Calculated properties

Task: estimate the r2SCAN meta-GGA result for trigonal AcCs$_3$As$_2$O$_6$ (space group P-3m1, #164).
Answer: energy spacing of the two uppermost valence bands 0.24 eV

Q: What does r²SCAN+rVV10 give for C4H6N8O8 (space group P21)?
A: The energy spacing of the two uppermost valence bands is 0.01 eV.

Task: estimate the r²SCAN+rVV10 result for rhombohedral PbGe$_2$I$_6$ (space group R-3m, #166).
Answer: energy spacing of the two uppermost valence bands 0.01 eV

Q: What does r²SCAN+rVV10 give for orthorhombic K$_2$Se$_5$ (space group P2$_1$2$_1$2$_1$, #19)?
A: The energy spacing of the two uppermost valence bands is 0.00 eV.

Task: estimate the r2SCAN meta-GGA result for NaTaS3 (space group C2/c).
Answer: energy spacing of the two uppermost valence bands 0.00 eV

Q: What does r²SCAN+rVV10 give for orthorhombic Ga$_2$KCl$_7$ (space group Pna2$_1$, #33)?
A: The energy spacing of the two uppermost valence bands is 0.00 eV.

Q: What does r²SCAN+rVV10 give for orthorhombic MgSr$_2$P$_2$ (space group Cmc2$_1$, #36)?
A: The energy spacing of the two uppermost valence bands is 0.11 eV.

Q: What does r²SCAN+rVV10 give for monoclinic Zn$_2$CsBr$_5$ (space group P2$_1$/m, #11)?
A: The energy spacing of the two uppermost valence bands is 0.00 eV.

Task: estimate the r2SCAN meta-GGA result for Cu2InBS4 (space group I-4).
Answer: energy spacing of the two uppermost valence bands 0.00 eV

Task: estimate the r2SCAN meta-GGA result for La3Zn2Sb3O14 (space group R-3m).
Answer: energy spacing of the two uppermost valence bands 0.00 eV

Q: What does r2SCAN meta-GGA give for Cd2 Nb1 O6 Sc1 (space group P21/c)?
A: The energy spacing of the two uppermost valence bands is 0.00 eV.

Q: What does r²SCAN+rVV10 give for AgCN4H4 (space group P-1)?
A: The energy spacing of the two uppermost valence bands is 0.33 eV.